DFT results

formula; space group; case; theory; theoretical Eg^dir [eV]; lab value
KAlS2; I-42d, tetragonal; in the KAlSe2 lattice; DSH; 5.338; -
K2NiF4-type dicalcium silicate; -; ε_[110] = +2.4%, uniaxial; HSE06; 6.943; -
rhombohedral tungsten disulfide; -; -; DSH; 2.406; smallest direct gap = 2.06 eV (3R, 77 K, A exciton transition energy, exciton binding not added)
Ba2TlSbO6; I4/m; -; LDA; 0.805; -